Zr₃Si₃N₈ (space group Pm, no. 6) by PET-MAD-S 1.6 (machine-learned potential) => formation energy -1.31 eV/atom
cadmium indium aluminum oxide (CdInAlO₄) (space group R3m, no. 160), (112̄0) surface, t_film = 8.4 Å by HSE06 => ionization energy 6.83 eV
InGa2P3 (space group Cmc21) by PBE => volume 22.6 Å³/atom
Cd2SeTe (space group R3m), (11-20) surface, 9.1 Å film by optB88-vdW => electron affinity 4.20 eV
TiSi (space group Cmmm), (010) surface, 10.3 Å film by PBE => density of states within about 0.2 eV of the Fermi level 0.706 states/eV per atom
hafnium zirconium titanium oxide (HfZrTi₂O₈) (space group P1, no. 1) by LAK (remark: doubtful: it includes the strain energy of another functional's geometry) => energy of mixing from ZrTiO4 and HfTiO4 in the Pc structure 0.273 meV/atom
Cd2AsP3 (space group C2), neutral H interstitial, 24-atom cell by PBEsol => largest shift of a host atom 0.622 Å
Co₂Al₅ intermetallic (space group P6₃/mmc, no. 194), V_{Co}[0] (12-fold site), 28-atom host supercell, Al-rich regime by AM05 (remark: doubtful: it includes the strain energy of another functional's geometry) => formation energy 0.83 eV
GaAl₂In₃P₃As₃ (space group Cm, no. 8) by PET-OMAD-S (machine-learned potential) => bulk modulus 64 GPa
Ga₃AlZnCdO₈ (space group R3m, no. 160) by PBEsol (remark: doubtful) => hole mass (harmonic mean over directions) 0.997 m_e
(101̄0)-oriented wurtzite zinc oxide surface (space group P6₃mc, no. 186), t_film = 8.4 Å by PW91 (remark: doubtful: it includes the strain energy of another functional's geometry) => surface energy 1.06 J/m2
gallium aluminum arsenide (Ga₂AlAs₃) (space group P3m1, no. 156), Ga_{Al}[0], supercell of 24 atoms by vdW-DF => calculated widest gap near the Fermi level 0.518 eV, calculated gap between filled and empty levels 0.518 eV
ordered W₀.₅Mo₀.₅Te₂ (space group Pmma, no. 51) by rev-vdW-DF2 => volume 25.4 Å³/atom
(0001)-oriented C40 vanadium disilicide surface (space group P6₄22, no. 181), t_film = 8.5 Å by PBEsol => work function 4.08 eV; vs experiment: VSi2 (P6222): work function 3.2 eV (298 K)
Sc₂Ge₂S₅ (space group P3̄m1, no. 164) by rev-vdW-DF2 => calculated smallest direct gap 0.969 eV
Pd3Bi2Se2 (space group C2/m) by PBE => volume 22.8 Å³/atom
ZrHf₃C₂Si₂ (space group Pm, no. 6) by PBEsol => volume 14.0 Å³/atom
MoSiC₂ (space group P6₃mc, no. 186) by rSCAN => density of states within about 0.4 eV of the Fermi level 0.393 states/eV per atom
molybdenum disulfide, Ta_{Mo} in a sheet, substituted fraction x = 1/12 by HSE06 => ionization energy 6.26 eV
Ga6Te5Se, sheet by PBE+D3(BJ) (remark: doubtful) => ionization energy 5.33 eV
iron(II) sulfide (space group P4/nmm, no. 129), two-dimensional structure, 5-layer-thick film by PBE+D3(BJ) (remark: doubtful) => work function 4.82 eV
cobalt nickel silicide (CoNi₂Si₆) (space group Immm, no. 71), (100) surface, t_film = 5.7 Å by PW91 => density of states within about 0.2 eV of the Fermi level 0.572 states/eV per atom
K₃RbSe₂Br₁₂ (space group P4̄m2, no. 115) by PBEsol+D3(BJ) (remark: doubtful) => hole mass (harmonic mean over directions) 1.159 m_e
InGaAlN3 (space group Cm), (010) surface, 4.9 Å film by PBEsol => electron affinity 4.42 eV
AlKGeO₄ (space group P31c, no. 159) by PBEsol => lattice constant a 5.239 Å, lattice constant c 9.059 Å
WC (space group Cmcm) by PBE (remark: doubtful: it includes the strain energy of another functional's geometry) => formation energy 0.35 eV/atom; vs experiment: WC (hexagonal, P-6m2): formation enthalpy -9.1 kcal/mol
AgP₂SbSe₆ (space group C2, no. 5) by MACE-MPA-0+D3(BJ) (machine-learned potential) => volume 25.2 Å³/atom
Zn₄Li₄AsP₃ (space group P4̄3m, no. 215) by LAK => hole mass (harmonic mean over directions) 0.262 m_e
(101̄0)-oriented h-magnesium oxide surface (space group P6₃/mmc, no. 194), t_film = 12.1 Å by HSE06@PBE => ionization energy 6.54 eV; vs experiment: MgO (Fm-3m): ionisation energy 9.1 eV (UPS)
Si₄N₄SeO (space group Cm, no. 8), Nᵢ[0], supercell of 30 atoms by mBJ => net spin moment of the cell 1 μB, largest spin moment on one atom 0.612 μB
(0001)-oriented beta-silicon nitride surface, t_film = 4.4 Å by LDA => electron affinity 4.86 eV; vs experiment: Si3N4 (amorphous): electron affinity 2.1 eV
Al2PAs (space group R3m) by AM05 => mean electron effective mass 0.32 m_e